Q: What does r2SCAN+rVV10 give for a (100)-oriented surface of monoclinic TiZrGeSi$_{3}$ (#5) (film 4.3 angstroms in thickness) (remark: doubtful)?
A: The N(E) within ~0.2 eV of E$_{F}$ is 0.404 states/eV per atom.

Task: estimate the HSE06 result for Pb substituting for Sn in Y6NiSn2 (P-62m) (1 in 6).
Answer: substitution energy 0.32 eV

Q: What does HSE06 give for neutral Cu at an interstitial site in monoclinic AlTlI$_{4}$ (#14) (24-atom simulation cell, with respect to the elemental phases)?
A: The ΔE$_{f}$ is 1.95 eV.

Task: estimate the LDA result for substitutional Cr on the Fe site (site 1 of 2) in monoclinic Fe$_{2}$Cs$_{6}$O$_{5}$ (#8) (1 in every 4 substituted).
Answer: net spin magnetic moment per cell 2 μB and largest atomic spin magnetic moment 3.082 μB